Simulation summary

strained cells' stresses (r2SCAN+rVV10) predicts that CsSbS2 in #14 has a longitudinal elastic constant supplied to AMSET of 34 GPa.
DFT (r2SCAN) gives Ag2B2SeS3 in C2 a calculated direct band gap of 2.35 eV.
Ziman's formula (on r2SCAN's electron-phonon coupling, with PBEsol's spin-orbit correction) predicts that Y3As2Te in #71 (spin-orbit: if heavy) has a relative increase in electron-phonon resistivity with temperature at 300 K in r²SCAN (spin-orbit correction included, if any) of 0.359 % per K.
DFT (r2SCAN) gives Zr4Cd2O in C2/m a relative width of the superconducting gap distribution on the Fermi surface in r2SCAN, with any spin-orbit coupling correction of 82 %, a clean-limit λ_L (r2SCAN, SOC-corrected where applicable) of 90 nm, a ξ_clean (r²SCAN, incl. spin-orbit coupling correction, if any) of 90 nm, a product λ⟨ω²⟩ of EPC constant and mean square phonon frequency in r2SCAN, with any SOC correction of 185 meV², an ω_log (r2SCAN, with any SOC correction) of 13.7 meV and a depairing current density J_d of the defect-free crystal of 13.9 MA/cm².
hybrid DFT (HSE06) predicts that CaNdMgTaO6 in Pc has a heat of formation of -3.20 eV/atom.
hybrid DFT (HSE06) predicts that Zn5In2Te8 in #5 has a calculated direct band gap of 1.78 eV.
an optimally tuned hybrid (PBE-based) gives ordered Zr0.75Ti0.25O2 in #121 a tuned short-range Fock exchange fraction α of 24.1 % and a Wannier spread Ω of the orbital used for tuning of 1.11 Å².
Boltzmann equation in the hybrid HSE06 predicts that LiBaSb in #194 (temperature: 300) has an orientationally averaged κ_ph at T = 300 K from the BTE with HSE06 force constants of 3.36 W/(m·K), a κ_L along the lowest-κ direction at 300 K (HSE06, BTE) of 3.04 W/(m·K), a ratio of largest to smallest principal lattice thermal conductivity at 300 K from the phonon Boltzmann equation at the HSE06 level of 1.16, a HSE06-BTE average phonon linewidth normalized by frequency at 300 K of 0.83 % and a coherence (tunnelling) conductivity normalised to total κ_L at 300 K (HSE06 + BTE) of 1.36 %.
DFT (r2SCAN) gives CsIr2P2 in #139 a volume of 22.6 Å3/atom.
DFT (r2SCAN) predicts that Ti5FeCo6 in Immm has a volume of 13.0 Å3/atom.
r2SCAN's bands fitted to HSE06's (with spin-orbit coupling) predicts that K3As in #194 has a bandgap of the input band structure (HSE06 with SOC) of 0.83 eV.
DFT (r2SCAN) predicts that the (0001) surface of Li3BiS3 in #148 has an ionization potential (IP) of 4.75 eV.
hybrid DFT (HSE06) gives In4GeS4 in #205 a calculated direct band gap of 2.02 eV.
DFT (r2SCAN) predicts that BaGdO2 in R-3m has a volumetric mass density of 7.81 g cm⁻³, an energy relative to competing phases of 90 meV atom⁻¹, an atomisation energy per atom of 5.89 eV/atom and a Fermi-level density of states of 0.30 per eV per atom.
DFT (r2SCAN) predicts that the (201) surface of TiW4 in #12 has a work function of 3.98 eV.
DFT (r2SCAN) gives Dy2Ni2Sn in #127 a bulk modulus B of 95 GPa.
DFT (r2SCAN) predicts that Lu4Zr3O12 in P-1 has a lattice contribution to the thermal conductivity along a at 300 K (Boltzmann transport, r2SCAN functional) of 4.74 W/(m·K), a lattice contribution to the thermal conductivity along b at 300 K (Boltzmann transport, r2SCAN meta-GGA) of 5.43 W/(m·K), a lattice thermal conductivity κ_L in the c direction at 300 K from the phonon BTE with the r2SCAN functional of 4.35 W/(m·K), a thermal-conductivity-weighted median phonon mean free path at 300 K from r2SCAN BTE calculations of 55.1 nm, a direction-averaged phonon thermal conductivity of the isotopically pure crystal at 300 K from the Boltzmann transport equation with r2SCAN of 4.93 W/(m·K) and a proportion of heat-carrying phonon scattering due to four-phonon interactions in an r2SCAN BTE calculation at 300 K of 7.6 %.
DFT (r2SCAN) gives the (11-20) surface of Hf5BSb3 in P63/mcm a surface energy per unit area of 1.22 J m⁻².
DFT (r2SCAN) predicts that Ag2GaBS4 in #82 has a net spin moment of 0.00 μB/atom.
DFT (r2SCAN) predicts that CaPd4Te2 in #136 has a heat of formation of -0.68 eV/atom.
r2SCAN+rVV10 gives the (10-14) surface of Sc2CO in #166 a surface energy per unit area of 1.50 J m⁻².
DFT (r2SCAN) gives Li2PdAl in #216 (wavelength: 633, thickness: 10) a CIELAB b* of 11, a chroma √(a*² + b*²) of 11, a planar-surface α_s of 16 %, a luminous transmittance in daylight (10 nm film) of 52 %, a hyperbolic bandwidth of 0.00 eV and a difference in %R between polarizations (λ = 633 nm) of 0 points.
Eliashberg theory (on r2SCAN's linear response, with PBEsol's spin-orbit correction) gives Rh3Te4 in #12 a r2SCAN electronic specific heat coefficient γ, including any spin-orbit correction of 11.13 mJ/(mol K²), a T_c (anisotropic Eliashberg, r2SCAN, any SOC correction included) of 1.4 K, an electron-phonon interaction constant λ of 0.53, a superconducting T_c within the isotropic approximation to Eliashberg theory of 1.2 K, a relative width of the superconducting gap distribution on the Fermi surface in r2SCAN, with any spin-orbit coupling correction of 59 % and a clean-limit λ_L (r2SCAN, SOC-corrected where applicable) of 76 nm.
r2SCAN+U predicts that CuZnW2O8 in #1 has a heat of formation of -1.91 eV/atom.